Computed values

In the lab, Y2MgS4 (α, Yb3S4 type, Pnma) shows a density of 3.62 g/cm³ (low-temperature modification, direct density measurement). r²SCAN gives spinel Y2MgS4 (Fd-3m) a theoretical density of 3.17 g/cm3, a decomposition energy (negative if stable) of 11 meV per atom and a cohesion energy of 5.30 eV per atom.